Compound  Space group  System  Method  Result
VHf2S2Se4  C2  -  HSE06 hybrid DFT  average DOS within approximately ±0.2 eV of the Fermi level 0.037 states/eV per atom; spin polarization P close to the Fermi level 66.28 %; maximum local spin moment 1.192 μB
Lu3HfPd4  Cm  +1.6% uniaxial strain along [001], other dimensions held  r2SCAN meta-GGA  average DOS within approximately ±0.2 eV of the Fermi level 0.555 states/eV per atom; energy relative to the unstrained structure 2.675 meV atom⁻¹; applied uniaxial stress (σ > 0 for tension) 2.535 GPa
ReB2-type RuB₂  -  -1% uniaxial strain along [0001]  r²SCAN+SOC  average DOS within approximately ±0.2 eV of the Fermi level 0.328 states/eV per atom; energy relative to the unstrained structure 2.240 meV atom⁻¹; applied uniaxial stress (σ > 0 for tension) -7.960 GPa
TiPdCuGa  #216  -  HSE12s  average DOS within approximately ±0.2 eV of the Fermi level 0.318 states/eV per atom; mean magnitude of the group velocity on the Fermi surface 4.387 10⁵ m/s; Hill shear modulus 40.33 GPa; Hill-averaged Young's modulus 111.5 GPa; elastic stiffness c11 170.5 GPa; elastic stiffness c12 151.6 GPa
Hf₅Ni₃  #123  -  WC  average DOS within approximately ±0.2 eV of the Fermi level 0.899 states/eV per atom
Mo₂NiRh  #65  -  r2SCAN meta-GGA  average DOS within approximately ±0.2 eV of the Fermi level 0.841 states/eV per atom; mean magnitude of the group velocity on the Fermi surface 3.672 10⁵ m/s; direction-averaged Drude plasma frequency 6.103 eV; directionally averaged resistivity–mean free path product 7.460 10⁻¹⁶ Ω m²
BaSrCu₂As₂  #164  on the lattice of BaSrPt2As2  r²SCAN+SOC  average DOS within approximately ±0.2 eV of the Fermi level 0.163 states/eV per atom
NaCl-type InTe  -  +4.5% shear strain between [001] and [110]  PBEsol+SOC  average DOS within approximately ±0.2 eV of the Fermi level 0.469 states/eV per atom; mean magnitude of the group velocity on the Fermi surface 9.784 10⁵ m/s; energy relative to the unstrained structure 2.627 meV atom⁻¹; shear stress σs 0.630 GPa